Bi1 K1 S1 Te1 in R3m, No. 160, ordered, space group R3m, 50% unlike pairs; PET-OMAD-S+D3(BJ) (machine-learned potential); energy difference ΔE with respect to the R3m arrangement having 33% dissimilar-atom pairs 13.44 meV atom⁻¹
KBiSSe in P2/m; HSE06; energy difference ΔE with respect to the R3m arrangement having 33% dissimilar-atom pairs 7.724 meV atom⁻¹